{"formula": "diamond cubic Si", "sg": "Fd-3m", "case": "interstitial Ge, net spin 0 μB at charge +2 and 1 μB at charge +1", "xc": "DD-r2SCAN", "remark": "one charge is never the lowest (negative U); from an extrapolated curve; such values missed their lab check", "structural relaxation energy of the q = +1 state from the atomic positions of the q = +2 state [eV]": 0.14, "Huang-Rhys parameter for charge state +1, from the relaxed geometry of charge state +2": 12}
{"formula": "β-Si3N4", "sg": "#176", "case": "substitutional tantalum on the silicon site (Ta_Si), total magnetization (μB): 1 for q = -2, 0 for q = -3", "xc": "HSE06", "remark": "such values missed their lab check", "structural relaxation energy of the q = -2 state from the atomic positions of the q = -3 state [eV]": 1.63, "structural relaxation energy of the q = -3 state from the atomic positions of the q = -2 state [eV]": 1.34}
{"formula": "alpha-quartz SiO2", "sg": "P3221", "case": "B on Si's site next to a vacancy of O, net spin 1 μB at charge 0 and 0 μB at charge -1", "xc": "DD-r2SCAN", "remark": "the pair isn't bound at some charges; such values missed their lab check", "structural relaxation energy of the q = 0 state from the atomic positions of the q = -1 state [eV]": 3.33, "structural relaxation energy of the q = -1 state from the atomic positions of the q = 0 state [eV]": 1.82}
{"formula": "4H-SiC", "case": "platinum interstitial (Pt_i), total magnetization (μB): 0 for q = 0, 1 for q = -1", "xc": "HSE06", "remark": "such values missed their lab check", "structural relaxation energy of the q = 0 state from the atomic positions of the q = -1 state [eV]": 0.74, "Huang-Rhys parameter for charge state 0, from the relaxed geometry of charge state -1": 24, "effective phonon energy at charge 0, 0/-1 configuration coordinate [meV]": 28, "effective phonon energy at charge -1, 0/-1 configuration coordinate [meV]": 29, "full width at half maximum of the emission band at 0 K for hole capture at charge -1 [eV]": 0.38}
{"formula": "monoclinic HfO2", "case": "substitutional sodium on the hafnium site (Na_Hf), total magnetization (μB): 3 for q = +2, 2 for q = +1", "xc": "DD-r2SCAN", "remark": "the spin is unsure; the same atoms are lower as another defect; from an extrapolated curve; such values missed their lab check", "structural relaxation energy of the q = +2 state from the atomic positions of the q = +1 state [eV]": 1.16, "Huang-Rhys parameter for charge state +2, from the relaxed geometry of charge state +1": 38}
{"formula": "GaN", "case": "substitutional ruthenium on the gallium site (Ru_Ga), total magnetization (μB): 1 for q = +2, 0 for q = +1", "xc": "r²SCAN", "remark": "such values missed their lab check", "structural relaxation energy of the q = +2 state from the atomic positions of the q = +1 state [eV]": 0.40, "Huang-Rhys parameter for charge state +2, from the relaxed geometry of charge state +1": 6.9, "effective phonon energy at charge +2, +2/+1 configuration coordinate [meV]": 47, "structural relaxation energy of the q = +1 state from the atomic positions of the q = +2 state [eV]": 0.42, "Huang-Rhys parameter for charge state +1, from the relaxed geometry of charge state +2": 7.2, "effective phonon energy at charge +1, +2/+1 configuration coordinate [meV]": 49}